Compound	Case	Method	q_Bader(Zr) [e]	Total Bader charge on the ligands [e]	Outward relaxation of the Zr atom [angstrom]	Shortest bond length between the Zr atom and the surface [angstrom]	Number of surface bonds retained by the Zr atom
(100) face of β-ZrF4	top Zr atom (originally bonded to 6 F) carrying 1 CH3 (the surface has 1 F fewer), surface area of 1.54 nm² per cell	r²SCAN+rVV10	2.72	-0.44	-0.01	2.03	5